According to DFT-r2SCAN, trigonal SrLaAg2As2 in No. 164 has a (ρλ)_c of 97.18 10⁻¹⁶ Ω m².
At the DFT-HSE06 level, hexagonal CaRu3SnGe in No. 187 (remark: doubtful) shows a frequency of the lowest Γ-point optical mode (negative values denote imaginary frequencies) of 73.68 cm-1.
At the DFT-HSE06 level, trigonal NaCaLaBr6 in No. 143 (biaxially strained by -2.25% in the (11-20) plane, cell otherwise fixed) shows a calculated lowest direct bandgap of 4.929 eV.
At the DFT-PBEsol level, InPt2Te3 in P-3m1 shows a frequency of the lowest Γ-point optical mode (negative values denote imaginary frequencies) of 59.34 cm-1, a phonon-limited basal-plane resistivity at room temperature of 16.03 uOhm cm, a c-axis electron-phonon resistivity at room temperature of 21.92 uOhm cm, a λ of 0.505 and an electron mean free path λ (300 K) of 7.916 nm.
At the MACE-MPA-0 (machine-learned potential) level, ZrPd3Au2 in Cmmm (-2% biaxial strain in the (001) plane) (remark: without LO-TO splitting) shows an ω_max(Γ) of 190 cm-1.
At the r²SCAN+SOC level, orthorhombic HfNb3C2N2 in No. 47 shows an E_f of -1.06 eV atom⁻¹.
At the AM05 level, monoclinic BaHOAt in No. 12 shows a hole conductivity effective mass (directional harmonic mean) of 1.200 m_e.
According to rVV10, orthorhombic BaSrLa2Au8 in No. 71 (remark: doubtful: it includes the strain energy of another functional's geometry) has an E_f of -0.81 eV atom⁻¹.